Computed values

Task: estimate the r2SCAN+rVV10 result for an isolated W adatom on Ag(111) under 3% biaxial compressive strain.
Answer: nearest-neighbor Ag distance at the saddle point of the minimum-barrier hop 2.72 angstrom, adatom height at the transition state of the easiest hop, relative to the clean surface's outermost atom 2.17 angstrom, Bader charge at the transition state of the lowest-barrier hop 0.25 e and magnitude of the Hirshfeld atomic spin population N↑ − N↓ of the adatom at the easiest hop's saddle point 4.40 μ_B